tetragonal Cs3Cu2I (P4/mmm), on the lattice of Cs3Au2I by DFT-HSE06 → calculated band gap 0.7 eV
tetragonal CaNbNO2 (I4/mcm) by GAM → volume 13 Å³ per atom